Computed values

Crystal  Space group  Functional  Result
Ti$_8$AuSn$_2$  C2/m  DFT-r2SCAN  average partial charge on titanium by Bader partitioning 0.59 e; average partial charge on gold by Bader partitioning -1.80 e; average partial charge on tin by Bader partitioning -1.47 e
NaBiSn$_2$S$_4$  Fmm2  DFT-r2SCAN  average partial charge on sodium by Bader partitioning 0.87 e; average partial charge on bismuth by Bader partitioning 1.32 e; average partial charge on tin by Bader partitioning 1.05 e; average partial charge on sulfur by Bader partitioning -1.07 e
C$_{15}$H$_{20}$O$_2$  Cc  r2SCAN+rVV10  average partial charge on carbon by Bader partitioning 0.11 e; average partial charge on hydrogen by Bader partitioning 0.03 e; average partial charge on oxygen by Bader partitioning -1.20 e
α-copper(II) nitrate  -  DFT-r2SCAN  average partial charge on copper by Bader partitioning 1.28 e; average partial charge on nitrogen by Bader partitioning 0.90 e; average partial charge on oxygen by Bader partitioning -0.51 e
Y$_6$Mg$_5$In  Cmmm  DFT-r2SCAN  average partial charge on yttrium by Bader partitioning 1.11 e; average partial charge on magnesium by Bader partitioning -0.86 e; average partial charge on indium by Bader partitioning -2.37 e
C$_2$H$_6$SeSCl$_2$  P2$_1$  r2SCAN+rVV10  average partial charge on carbon by Bader partitioning -0.18 e; average partial charge on hydrogen by Bader partitioning 0.11 e; average partial charge on selenium by Bader partitioning 0.52 e; average partial charge on sulfur by Bader partitioning 0.21 e; average partial charge on chlorine by Bader partitioning -0.52 e
(O$_2$)BiF$_6$  P$\bar{1}$  r2SCAN+rVV10  average partial charge on bismuth by Bader partitioning 3.01 e; average partial charge on oxygen by Bader partitioning 0.31 e; average partial charge on fluorine by Bader partitioning -0.61 e
TaFeNi2  P4/mmm  DFT-r2SCAN  average partial charge on tantalum by Bader partitioning 1.20 e; average partial charge on iron by Bader partitioning -0.13 e; average partial charge on nickel by Bader partitioning -0.53 e
BaNi3Ga2  C2/m  DFT-r2SCAN  average partial charge on barium by Bader partitioning 1.20 e; average partial charge on nickel by Bader partitioning -0.37 e; average partial charge on gallium by Bader partitioning -0.04 e
BaPd$_4$In$_4$  I4/m  DFT-r2SCAN  average partial charge on barium by Bader partitioning 1.41 e; average partial charge on palladium by Bader partitioning -0.78 e; average partial charge on indium by Bader partitioning 0.42 e
K$_3$AgNp$_2$Se$_6$  C2/m  r2SCAN+rVV10  average partial charge on potassium by Bader partitioning 0.79 e; average partial charge on silver by Bader partitioning 0.42 e; average partial charge on neptunium by Bader partitioning 1.93 e; average partial charge on selenium by Bader partitioning -1.11 e
NbIrZn$_2$  Pmmn  DFT-r2SCAN  average partial charge on niobium by Bader partitioning 1.33 e; average partial charge on iridium by Bader partitioning -1.57 e; average partial charge on zinc by Bader partitioning 0.12 e
La$_8$GeSe$_7$  Fm$\bar{3}$m  r2SCAN+rVV10  average partial charge on lanthanum by Bader partitioning 1.56 e; average partial charge on germanium by Bader partitioning -1.95 e; average partial charge on selenium by Bader partitioning -1.50 e
PbRuF6  P-1  DFT-r2SCAN  average partial charge on lead by Bader partitioning 1.69 e; average partial charge on ruthenium by Bader partitioning 2.22 e; average partial charge on fluorine by Bader partitioning -0.65 e
NiIrF$_6$  R$\bar{3}$  r2SCAN+U  average partial charge on nickel by Bader partitioning 1.55 e; average partial charge on iridium by Bader partitioning 2.21 e; average partial charge on fluorine by Bader partitioning -0.63 e
SrV4O10  P-1  r2SCAN+U  average partial charge on strontium by Bader partitioning 1.72 e; average partial charge on vanadium by Bader partitioning 2.26 e; average partial charge on oxygen by Bader partitioning -1.07 e
V$_6$Mn$_5$Fe  Immm  DFT-r2SCAN  average partial charge on vanadium by Bader partitioning 0.62 e; average partial charge on manganese by Bader partitioning -0.59 e; average partial charge on iron by Bader partitioning -0.78 e
ZnGa$_2$Sn$_2$  P4/mbm  DFT-r2SCAN  average partial charge on zinc by Bader partitioning -0.03 e; average partial charge on gallium by Bader partitioning -0.01 e; average partial charge on tin by Bader partitioning 0.02 e
Ag$_5$SF$_4$  I4/m  DFT-r2SCAN  average partial charge on silver by Bader partitioning 0.73 e; average partial charge on sulfur by Bader partitioning -0.60 e; average partial charge on fluorine by Bader partitioning -0.76 e
Ti$_4$Ir$_7$Sn$_6$  Im$\bar{3}$m  DFT-r2SCAN  average partial charge on titanium by Bader partitioning 1.48 e; average partial charge on iridium by Bader partitioning -1.22 e; average partial charge on tin by Bader partitioning 0.44 e
NaAlF4  P21/c  DFT-r2SCAN  average partial charge on sodium by Bader partitioning 0.91 e; average partial charge on aluminum by Bader partitioning 2.64 e; average partial charge on fluorine by Bader partitioning -0.89 e
NiSc6Br10  P-1  r2SCAN+rVV10  average partial charge on nickel by Bader partitioning -2.64 e; average partial charge on scandium by Bader partitioning 1.65 e; average partial charge on bromine by Bader partitioning -0.73 e
Mn2PdCl8  C2/m  r2SCAN+U+rVV10  average partial charge on manganese by Bader partitioning 1.56 e; average partial charge on palladium by Bader partitioning 0.73 e; average partial charge on chlorine by Bader partitioning -0.48 e
Ba$_3$FeTa$_2$O$_9$  C2/m  r2SCAN+U  average partial charge on barium by Bader partitioning 1.59 e; average partial charge on iron by Bader partitioning 1.51 e; average partial charge on tantalum by Bader partitioning 2.95 e; average partial charge on oxygen by Bader partitioning -1.35 e